substrate-free Hf0.5Zr0.5O2 film with a thickness of 6 cation layers, cut parallel to the (001) plane of the polar Pca21 crystal, polar axis c, Hf and Zr in alternating planes, 1×2 cell, with 2 OH⁻ on the positive face and 2 H⁺ on the negative face, doped with 2 Ga for Hf and 1 O vacancy per 53 Å² cell, dopants in the outermost cation layer at the negative face / LDA on r2SCAN+rVV10 geometries (remark: not checked against measurements; includes a lasting rearrangement of the host) / ΔE_sol per Ga, β-Ga2O3 → m-HfO2 -0.145 eV per Ga
substrate-free ZrO2 film with a thickness of 6 cation layers, cut parallel to the (100) plane of the polar Pca21 crystal, polar axis along c, 1×2 supercell, clean surfaces, 2 Ga substituting for Zr in the outermost cation layer, 1 O vacancy, both per 51 Å² supercell / LDA on r2SCAN+rVV10 geometries (remark: not checked against measurements; the doped film is only metastable) / ΔE_sol per Ga, β-Ga2O3 → m-ZrO2 -0.207 eV per Ga / change in the vacuum level difference across the slab relative to the undoped slab (surface closer to the dopants minus surface farther away) 0.36 eV
7-cation-layer free-standing (0001) slab of hexagonal wurtzite ZnO (P63mc), 2×2 cell, with 2 × (OH⁻ added on the positive face and H⁺ added on the negative face), doped with 1 Ga for Zn and 1 N for O per 36 Å² cell, dopants in the outermost cation layer at the polarization's positive face / PBEsol on r2SCAN+rVV10 geometries (remark: not checked against measurements) / solution energy (taking up β-Ga2O3 and NH3 and giving off wurtzite ZnO and H2O) 0.827 eV per Ga
freestanding corundum-type Al2O3 (α phase, R-3c) nanosheet with (0001) faces and a thickness of 7 cation layers, Ga-doped, 1 Ga for Al per 78 Å² cell, dopants in the topmost cation plane, bare, 2 × 2 lateral supercell, indexing cell 4.8 × 4.8 × 13.0 Å / r2SCAN+rVV10 (remark: not checked against measurements) / solution energy (taking up β-Ga2O3 and giving off corundum) -0.383 eV per Ga / change in the vacuum level difference across the slab relative to the undoped slab (surface closer to the dopants minus surface farther away) -0.02 eV